Calculated properties

| Crystal | Symmetry | Case | Functional | Ionization potential (IP) [eV] |
|---|---|---|---|---|
| Mg2Cd2Se3Te(11-20) surface | R3m, rhombohedral | 8.7 Å slab | r²SCAN+D3(BJ)-ATM | 5.9 |